Computed values

## AlN (space group P63mc), Si on Al's site at the threading mixed (a+c) dislocation, Burgers vector 1/3⟨11-23⟩, line along [0001], glide plane (1-100), lowest core structure found, one defect per 10.0 Å of line
r²SCAN results
remark: this method missed its lab check in Si; may not be converged with the cell's size
binding energy to the dislocation in charge state +1 (positive = attractive): 0.64 eV